DFT results

At the DFT-LDA level, CaIn$_2$I$_4$ in C2/m shows a lowest optical phonon frequency at Γ (imaginary shown as negative) of 29.52 1/cm.
At the DFT-LDA level, MgY$_2$O$_4$ in Cmce shows a calculated band gap of 4.0 eV.
According to MACE-MPA-0 (machine-learned potential), FeCo$_2$Ni$_2$ in R3m (-0.75% biaxial strain parallel to (0001)) has an average volume per atom of 11 A^3/atom.
According to OFR2, La$_4$Al$_3$Cd in C2/m has a density of states within about 0.2 eV of the Fermi energy of 0.614 states/eV per atom.